Calculated properties

compound, space group, method, result
PuNH, "F4̄3m, no. 216", r²SCAN, saturation magnetization 1.23 T
BaYCoMnO₅, "P4mm, no. 99", r2SCAN+U, saturation magnetization 0.15 T; spin polarization at EF 40 %
BaVOF₄, "Fdd2, no. 43", r2SCAN+U, saturation magnetization 0.12 T
Sc₂ZrZn₅, "I4/mmm, no. 139", r²SCAN, saturation magnetization 0.044 T; spin polarization at EF 46 %
PaZr4S8, R-3m, r²SCAN, saturation magnetization 0.026 T; spin polarization at EF 8 %
ThPuO₄, "R3̄m, no. 166", r2SCAN+U, saturation magnetization 0.56 T
La₂CoCrO₆, "P2₁/c, no. 14", r2SCAN+U, saturation magnetization 0.30 T
Sc₉MgZr₂, "P4/mmm, no. 123", r²SCAN, saturation magnetization 0.071 T; spin polarization at EF 26 %
SrUI₆, "C2/c, no. 15", r2SCAN+rVV10, saturation magnetization 0.063 T
La₄MgTi₃O₁₂, "P1̄, no. 2", r2SCAN+U, saturation magnetization 0.094 T
Mn₆OF₁₁, "Amm2, no. 38", r2SCAN+U, saturation magnetization 0.46 T; spin polarization at EF 100 %
La₆Fe₂In, "Immm, no. 71", r²SCAN, saturation magnetization 0.017 T; spin polarization at EF 1 %